Simulation summary

RPBE+D3 predicts that a sheet of Sb2O2BrI (P4mm) (2 layers) has a hole mass (harmonic mean over directions) of 0.453 m_e.
PBE gives Hf2SnSiO8 (I-4m2) a hole mass (harmonic mean over directions) of 3.630 m_e.
LDA predicts that triclinic ordered Sn0.25Si0.25Ge0.5O2 (P-1, No. 2) has a hole mass (harmonic mean over directions) of 1.383 m_e.
PBEsol+U gives TiC2O6 (C222) a hole mass (harmonic mean over directions) of 1.984 m_e.